Calculated properties

DD-PBE0 on HSE06 geometries run on rutile GeO2 (P42/mnm), Ga on Ge's site next to Ga on Ge's site, charge 0, spin 1, about Cs symmetry, nucleus: O with 3 Ge at 1.89 to 1.90 Å, 2.61 Å from the atom with the most spin, mean of 2 alike finished: isotropic ¹⁷O hyperfine coupling a = -2.37 MHz, axial ¹⁷O hyperfine coupling b (A∥ = a + 2b) = -2.82 MHz, quadrupole coupling eQVzz/h of ¹⁷O = 7.75 MHz, net spin on the atom (in its Voronoi cell) = 0.029 electrons
DD-PBE0 on HSE06 geometries run on wurtzite GaN (P63mc), Fe on Ga's site next to S on N's site, charge +1, spin 5/2, about C3v symmetry, nucleus: N with 1 Fe at 1.93 Å and 3 Ga at 1.94 to 1.96 Å, 1.93 Å from the atom with the most spin, mean of 3 alike finished: isotropic ¹⁴N hyperfine coupling a = 3.84 MHz, axial ¹⁴N hyperfine coupling b (A∥ = a + 2b) = 0.90 MHz, quadrupole coupling eQVzz/h of ¹⁴N = -1.04 MHz, net spin on the atom (in its Voronoi cell) = 0.192 electrons
r²SCAN+rVV10 run on SiOₓ glass (x = 1.5, simulated as Si44O66), one NH3 molecule, min.-energy site, 1 cell, d(center–nearest atom) = 2.84 Å in pristine glass, min. contact d(H···O) = 2.22 Å (remark: not checked against measurements; the glass is a bond-switching model) finished: solution energy (from the free gas, negative if bound) = -0.66 eV, zero-point correction to the solution energy = 0.09 eV
DD-PBE0 run on H at an interstitial site in amorphous In-Ga-Mg oxide (In:Ga:Mg = 1:1:1 at. ratio), averaged over sites (remark: a learned potential made the glass; leaves out levels buried in the valence band, so may be too shallow) finished: filled Kohn-Sham level of H relative to the conduction band minimum (charge -1) = -3.55 eV
LC-ωPBE-D3(BJ)/SMD//B3LYP-D4 run on H3PO4-mediated Si–O bond hydrolysis in Si(OH)3–OSi(OH)F2 (SiO2 cluster model) in water, 3 extra explicit H2O, [etchant] = 1 M, associative pathway (remark: this method missed its lab check) finished: Gibbs energy of the second transition state relative to the separated reactants (H transfer, 25 °C) = 67.4 kJ/mol, Gibbs energy of the second intermediate relative to the separated reactants (adduct, 25 °C) = 62.6 kJ/mol
HISS run on N vacancy near the interface of SiO2 on Si3N4 (model 2), depth 4.9 Å from interface 2 into amorphous Si3N4, site bonded to 3 Si, EF at VBM(a-Si3N4), relative to gas-phase N2 molecules (remark: one site in one model; not converged with the cell's size; not checked against measurements) finished: formation energy (charge 0) = 4.26 eV, formation energy (charge -2) = 11.69 eV, formation energy (charge -3) = 15.34 eV
harmonic transition-state theory on rev-vdW-DF2 run on reaction Al(C2H5)3Cl* + ZrCpCl2* → Zr(C2H5)CpCl2* + Al(C2H5)2Cl* on Al-terminated D023-ZrAl3(110) (remark: this method missed its lab check on barriers; further bonds break past the saddle) finished: log10 of the forward rate constant in s⁻¹ (200 °C, per site at unit coverages) = -3.0, log10 of the forward rate constant in s⁻¹ (300 °C, per site at unit coverages) = -0.5, log10 of the forward rate constant in s⁻¹ (400 °C, per site at unit coverages) = 1.3
r2SCAN run on CuZn (Pm-3m), decohesion between adjacent (110) planes, interlayer spacing 2.06 Å at the cut, mixed Cu/Zn termination on both faces finished: rigid separation energy (at a rigid opening of 1.05 Å) = 1.638 J/m², rigid separation energy (at a rigid opening of 1.4 Å) = 2.070 J/m², rigid separation energy (at a rigid opening of 1.9 Å) = 2.418 J/m², rigid separation energy (at a rigid opening of 2.6 Å) = 2.610 J/m², rigid separation energy (at a rigid opening of 3.6 Å) = 2.698 J/m², rigid separation energy (rigidly separated, far apart) = 2.717 J/m²
r2SCAN run on Ta2N (P-3m1), freestanding 0.47-nm-thick (01-11)-oriented thin film, 6 atomic layers thick, Ta surface and N subsurface layers on each side, 0.18 Å apart before relaxation (remark: this method missed its lab check on elements' work functions) finished: work function = 3.67 eV
DD-PBE0 on HSE06 geometries run on ZnO, pair made of Zn-site Ag and Li at an interstitial site, charge +1, spin 1/2, about Cs symmetry, nucleus: Li with 3 O at 1.83 to 1.95 Å, 5 Zn at 2.42 to 2.59 Å and 1 Ag at 2.60 Å, part of the defect, 2.6 Å from the atom with the most spin finished: isotropic ⁷Li hyperfine coupling a = -1.71 MHz, axial ⁷Li hyperfine coupling b (A∥ = a + 2b) = -0.70 MHz, quadrupole coupling eQVzz/h of ⁷Li = -0.30 MHz, net spin on the atom (in its Voronoi cell) = -0.004 electrons
r²SCAN+rVV10 run on hydroxylated m-HfO2(-111) with 2.3 terminal and 2.3 bridging OH groups per nm², gain peak (mostly the wag of CH2 bonded to two C) in the infrared difference spectrum (after less before, reacting groups only, field normal to the surface, 20 cm-1 line width) of the step O-H* + Si(nPr)Cl3 → O-Si(nPr)Cl2* + HCl, slab model with a cell area of 1.3 nm² (remark: not checked against measurements; the product may have lower forms) finished: infrared intensity gained (per cell, as that of one line of the same height) = 1.8 km/mol
r²SCAN+rVV10//rev-vdW-DF2 run on reaction Al(CH3)2(Cp)* → Al(CH3)2* + (Cp)* on Al/Rh-terminated RhAl(110) (remark: the same calculation in rev-vdW-DF2 missed its lab check; an adsorbate's ring lies on the surface, and has nearly left its metal; only an estimate, as no saddle converged) finished: activation barrier from the adsorbed reactant = 0.44 eV